{"compound": "cubic AlSc", "space_group": "Pm-3m, cubic", "system": "interstitial B (B_i), B at its preferred site, with 2 Al and 4 Sc in its coordination shell", "method": "r2SCAN", "nearest B–Al separation [Å]": 2.00, "nearest B–Sc separation [Å]": 2.27, "d(B–nearest ideal Al site) [Å]": 1.69}